Calculations on a vacuum-separated ZrO$_2$ (101) slab containing 6 cation planes and constructed from the tetragonal structure (space group P42/nmc) ((hkl) on the 3.6 × 3.6 × 5.2 Å cell, no adsorbates, 1 Ce replacing Zr per 45 Å² in-plane cell, dopants in the first subsurface cation plane) with PBEsol on r2SCAN+rVV10 geometries (remark: the same calculation in r2SCAN+rVV10 missed its lab check) yield an E(Ce at site) − E(Ce at mid-film), negative if favorable of -0.047 eV per Ce.